DFT results

1. AlGa3Sn4S4 (Pm), at 3 GPa: HSEsol calculated band gap 0.00 eV
2. Cs1 Na2 Sb1 (Fm-3m, cubic): DFT-PBEsol calculated band gap 0.70 eV